C11b Zr₂Cu; r²SCAN; compliances at 0 K (S11 + S12): 7.52 1/TPa; compliances at 0 K (S13): -4.59 1/TPa; compliances at 0 K (S33): 12.2 1/TPa
anti-CdCl2-type Y₂C; r²SCAN+rVV10; compliances at 0 K (S11 + S12): 5.16 1/TPa; compliances at 0 K (S13): -0.94 1/TPa; compliances at 0 K (S33): 9.10 1/TPa
Ti₃GeO₈ (C222); r²SCAN; compliances at 0 K (S11): 5.38 1/TPa; compliances at 0 K (S22): 7.00 1/TPa; compliances at 0 K (S33): 5.36 1/TPa; compliances at 0 K (S12): -2.11 1/TPa; compliances at 0 K (S13): -2.08 1/TPa; compliances at 0 K (S23): -2.08 1/TPa
BiSiSe3 (R-3); r²SCAN+rVV10; compliances at 0 K (S11 + S12): 10.1 1/TPa; compliances at 0 K (S13): -4.22 1/TPa; compliances at 0 K (S33): 40.5 1/TPa
Ba₃SiO₅ (I4/mcm); r²SCAN; compliances at 0 K (S11 + S12): 9.65 1/TPa; compliances at 0 K (S13): -4.67 1/TPa; compliances at 0 K (S33): 11.8 1/TPa
ilmenite-type MgTiO₃; r²SCAN; compliances at 0 K (S11 + S12): 2.37 1/TPa; compliances at 0 K (S13): -0.74 1/TPa; compliances at 0 K (S33): 4.09 1/TPa
wurtzite CdTe (P6₃mc); r²SCAN+rVV10; compliances at 0 K (S11 + S12): 13.8 1/TPa; compliances at 0 K (S13): -5.57 1/TPa; compliances at 0 K (S33): 18.5 1/TPa
ZnTa2O6 (Pbcn); r²SCAN; compliances at 0 K (S11): 5.88 1/TPa; compliances at 0 K (S22): 5.80 1/TPa; compliances at 0 K (S33): 5.08 1/TPa; compliances at 0 K (S12): -1.74 1/TPa; compliances at 0 K (S13): -2.14 1/TPa; compliances at 0 K (S23): -1.67 1/TPa